1. Au3Cu5 (Cmmm), at 9 GPa: PBEsol+D3 density of states within about 0.2 eV of the Fermi level 0.262 states/eV per atom
2. Pt5Au (P4/mmm): HSE06 density of states within about 0.2 eV of the Fermi level 0.659 states/eV per atom
3. Ti3Co2Ga (P4/mmm): MS-B86bl density of states within about 0.2 eV of the Fermi level 0.934 states/eV per atom
4. GaAl3N2P2 (Cmm2): r²SCAN+D3(BJ)+SOC density of states within about 0.2 eV of the Fermi level 0.075 states/eV per atom
5. Nb2PtNi (P4/mmm): r2SCAN density of states within about 0.2 eV of the Fermi level 0.713 states/eV per atom, Drude plasma energy (mean over directions) 6.428 eV, Drude plasma energy (in the basal plane) 6.472 eV, Drude plasma energy (along c) 6.340 eV, resistivity times mean free path, ρλ (mean over directions) 7.817 10⁻¹⁶ Ω m², resistivity times mean free path, ρλ (in the basal plane) 7.701 10⁻¹⁶ Ω m²
6. In2AlGaN2Sb2 (Pm): LDA density of states within about 0.2 eV of the Fermi level 0.177 states/eV per atom
7. LiCaZnF6 (P312), in the unit cell of LiSrZnF6: revTPSS (remark: doubtful: a missing or small moment may come from starting with too little spin, or none) density of states within about 0.2 eV of the Fermi level 1.092 states/eV per atom
8. Co2AgAl (P3m1), uniaxially strained by +2% along [1-100], zero transverse strain: rMS-RPBEl density of states within about 0.2 eV of the Fermi level 0.588 states/eV per atom, mean Fermi velocity 3.395 10⁵ m/s, spin polarisation near the Fermi level -43.28 %, largest spin moment on one atom 1.954 μB
9. Ti2InAl (I-4m2): WC density of states within about 0.2 eV of the Fermi level 0.527 states/eV per atom, mean Fermi velocity 2.516 10⁵ m/s
10. V (Pm-3n): HSE06 density of states within about 0.2 eV of the Fermi level 0.494 states/eV per atom
11. CuGe2P3 (Imm2), on the lattice of CuSi2P3: LDA density of states within about 0.2 eV of the Fermi level 0.086 states/eV per atom
12. TiAu4 (I4/m), (110) in-plane biaxial strain of +2.4%: r²SCAN+D3(BJ)-ATM (remark: doubtful: the average over energy may be far from the value at the Fermi level itself, and can even change the other way) density of states within about 0.2 eV of the Fermi level 0.641 states/eV per atom